DFT results

| Compound | Symmetry | Case | Functional | Remark | Result |
|---|---|---|---|---|---|
| ordered Ta$_{0.75}$Nb$_{0.25}$Pt$_3$ | Fmm2, orthorhombic | - | r2SCAN+D3(BJ) | doubtful: it includes the strain energy of another functional's geometry | formation energy -0.76 eV per atom |
| TiV$_3$ (001) surface | Cmcm, orthorhombic | 10.5 Å thick | vdW-DF-cx | doubtful: it includes the strain energy of another functional's geometry | surface energy 2.48 J/m² |
| Mg$_3$SnZn$_8$ | P3m1, trigonal | neutral magnesium-on-zinc antisite (Mg$_{\mathrm{Zn}}$) (site 2 of 4), 36-atom cell, chemical potentials of the pure elements | r²SCAN | - | formation energy 0.10 eV |
| AgIn$_8$ (100) surface | I4/mmm, tetragonal | 4.9 Å thick | r2SCAN+rVV10 | doubtful: it includes the strain energy of another functional's geometry | surface energy 0.65 J/m² |